When tetragonal rubidium iron oxide Rb3FeO2 (space group No. 136) is calculated with DFT (r2SCAN), the largest atomic moment is 2.51 μB, the magnetisation is 0.00 T and the lead of parallel spins over the best other order is -5 meV per magnetic atom. We ran DFT (r2SCAN) on orthorhombic cesium copper vanadium selenide CsCuVSe3 (space group No. 36) (remark: the magnetic order is undecided) and found that its largest atomic moment is 1.31 μB, its magnetisation is 0.07 T and its lead of parallel spins over the best other order is 0.1 meV per magnetic atom. We ran r2SCAN+rVV10 on Ce4BiO4I (space group P4/mmm) and found that its largest atomic moment is 0.89 μB, its magnetisation is 0.22 T, its size of the spin polarisation at Fermi level is 100 % and its lead of parallel spins over the best other order is 3 meV per magnetic atom. When monoclinic Mn3O4(OH)2 (space group No. 12) is calculated with r2SCAN+U+rVV10, the largest atomic moment is 3.29 μB, the magnetisation is 0.00 T and the lead of parallel spins over the best other order is -6 meV per magnetic atom. When tetragonal lithium manganese copper arsenide LiMn2CuAs2 (space group No. 93) is calculated with DFT (r2SCAN), the largest atomic moment is 4.01 μB, the magnetisation is 0.00 T and the lead of parallel spins over the best other order is -347 meV per magnetic atom. When monoclinic copper manganese chloride Cu3Mn2Cl10 (space group No. 12) is calculated with DFT (r2SCAN), the largest atomic moment is 4.31 μB and the magnetisation is 0.25 T. When tetragonal intermetallic Ti2AgHg (space group No. 123) is calculated with optB86b-vdW (remark: the magnetic order is undecided), the largest atomic moment is 0.05 μB, the magnetisation is 0.02 T, the size of the spin polarisation at Fermi level is 3 % and the lead of parallel spins over the best other order is 2 meV per magnetic atom. We ran DFT (r2SCAN) on YbYH3 (space group Fd-3m) and found that its largest atomic moment is 0.25 μB, its magnetisation is 0.16 T, its size of the spin polarisation at Fermi level is 63 % and its lead of parallel spins over the best other order is 13.8 meV per magnetic atom. We ran r2SCAN+U on TlMnO(PO4) (space group Pnma) and found that its largest atomic moment is 4.10 μB, its magnetisation is 0.00 T and its lead of parallel spins over the best other order is -3 meV per magnetic atom. We ran hybrid DFT (HSE06) on CuFeO(AsO4) (space group C2/c) and found that its largest atomic moment is 4.06 μB and its magnetisation is 0.00 T. We ran DFT (r2SCAN) on cubic RuAsSe (space group No. 198) and found that its largest atomic moment is 0.48 μB, its magnetisation is 0.16 T, its size of the spin polarisation at Fermi level is 17 % and its lead of parallel spins over the best other order is 11.6 meV per magnetic atom. When tetragonal manganese cobalt nitride MnCo3N (space group No. 123) is calculated with DFT (r2SCAN), the largest atomic moment is 3.00 μB, the magnetisation is 1.84 T, the size of the spin polarisation at Fermi level is 63 % and the lead of parallel spins over the best other order is 105 meV per magnetic atom. When orthorhombic lithium hafnium titanium oxide LiHfTiO4 (space group No. 74) is calculated with DFT (r2SCAN), the largest atomic moment is 0.59 μB, the magnetisation is 0.00 T and the lead of parallel spins over the best other order is -26 meV per magnetic atom. When monoclinic iron cobalt boride Fe5CoB2 (space group No. 12) is calculated with DFT (r2SCAN), the largest atomic moment is 2.91 μB, the magnetisation is 2.09 T, the size of the spin polarisation at Fermi level is 18 % and the lead of parallel spins over the best other order is 49 meV per magnetic atom. We ran DFT (r2SCAN) on cubic intermetallic YThFe4 (space group No. 216) and found that its largest atomic moment is 2.52 μB, its magnetisation is 0.85 T, its size of the spin polarisation at Fermi level is 59 % and its lead of parallel spins over the best other order is 38 meV per magnetic atom. We ran r2SCAN+U on Fe2O3 (space group P1) and found that its largest atomic moment is 3.95 μB. As measured, Fe2O3 (α, corundum, R-3c) has an ordered moment of 5 μB (for Fe). We ran hybrid DFT (HSE06) on FeOCl-type titanium(III) oxychloride and found that its largest atomic moment is 0.68 μB, its magnetisation is 0.00 T and its lead of parallel spins over the best other order is -13 meV per magnetic atom. When Ba2NdFeO5 (space group Ima2) is calculated with r2SCAN+U (remark: 4f moments left out), the largest atomic moment is 3.67 μB, the magnetisation is 0.00 T and the lead of parallel spins over the best other order is -7 meV per magnetic atom. We ran DFT-PBE on hexagonal sodium calcium iridium oxide Na3Ca2Ir3O12 (space group No. 189) and found that its largest atomic moment is 0.47 μB, its magnetisation is 0.06 T, its size of the spin polarisation at Fermi level is 28 % and its lead of parallel spins over the best other order is -0.9 meV per magnetic atom. When GdCoIr2B2 (space group P6/mmm) is calculated with DFT (r2SCAN), the largest atomic moment is 7.17 μB, the magnetisation is 1.05 T and the size of the spin polarisation at Fermi level is 21 %. We ran DFT (r2SCAN) on CoRhGe2 (space group P21/m) and found that its largest atomic moment is 1.09 μB, its magnetisation is 0.00 T, its size of the spin polarisation at Fermi level is 0.0 % and its lead of parallel spins over the best other order is -72 meV per magnetic atom. We ran DFT (r2SCAN) on triclinic silver fluoride Ag3F8 (space group No. 2) and found that its largest atomic moment is 0.53 μB, its magnetisation is 0.00 T and its lead of parallel spins over the best other order is -7 meV per magnetic atom. When orthorhombic uranium technetium boride UTcB4 (space group No. 65) is calculated with DFT (r2SCAN), the largest atomic moment is 1.35 μB, the magnetisation is 0.00 T, the size of the spin polarisation at Fermi level is 0.0 % and the lead of parallel spins over the best other order is -21 meV per magnetic atom. We ran r2SCAN+U on Co19O20 (space group P-1) and found that its largest atomic moment is 2.93 μB, its magnetisation is 0.00 T and its lead of parallel spins over the best other order is -78.3 meV per magnetic atom.